DFT results

When a (112̄0)-oriented Mg₂Cd₃S₃Te₂ surface [R3m, rhombohedral] (8.5 Å thick film) is calculated with hybrid DFT (HSE06), the mean NN distance is 2.518 angstrom, the distance between the top and bottom atomic planes of the slab is 7.582 angstrom and the minimum atomic pair distance r_min is 2.365 angstrom.
We ran hybrid DFT (HSE06) on a (110)-oriented ZnO₂ surface [Pa3̄, cubic] (5.2 Å thick film) and found that its mean NN distance is 1.651 angstrom, its distance between the top and bottom atomic planes of the slab is 4.740 angstrom and its minimum atomic pair distance r_min is 1.446 angstrom.
When a (100)-oriented YSc₄N₅ surface [C2/m, monoclinic] (13.9 Å thick film) is calculated with DFT (r2SCAN), the mean NN distance is 2.156 angstrom, the distance between the top and bottom atomic planes of the slab is 12.61 angstrom and the minimum atomic pair distance r_min is 2.015 angstrom.
We ran DFT (r2SCAN) on a (010)-oriented Ti₂WCu₄Al surface [P2₁/m, monoclinic] (8.4 Å thick film) and found that its mean NN distance is 2.501 angstrom, its distance between the top and bottom atomic planes of the slab is 6.652 angstrom and its minimum atomic pair distance r_min is 2.431 angstrom.
We ran DFT (PBEsol) on a (100)-oriented Ag₂AlBSe₄ surface [I4̄, tetragonal] (14.4 Å thick film) and found that its mean NN distance is 2.237 angstrom, its distance between the top and bottom atomic planes of the slab is 13.88 angstrom and its minimum atomic pair distance r_min is 2.020 angstrom.
When a (100)-oriented ScRh₂Si surface [I4/mmm, tetragonal] (6.2 Å thick film) is calculated with DFT (r2SCAN), the mean NN distance is 2.544 angstrom, the distance between the top and bottom atomic planes of the slab is 4.548 angstrom and the minimum atomic pair distance r_min is 2.489 angstrom.
We ran DFT (r2SCAN) on a (100)-oriented La₂Pd₂In surface [P4/mbm, tetragonal] (3.9 Å thick film) and found that its mean NN distance is 2.743 angstrom, its distance between the top and bottom atomic planes of the slab is 2.788 angstrom and its minimum atomic pair distance r_min is 2.729 angstrom.
We ran DFT (r2SCAN) on a (110)-oriented Pd₅AgZn₄ surface [P4/mmm, tetragonal] (8.2 Å thick film) and found that its mean NN distance is 2.595 angstrom, its distance between the top and bottom atomic planes of the slab is 6.293 angstrom and its minimum atomic pair distance r_min is 2.509 angstrom.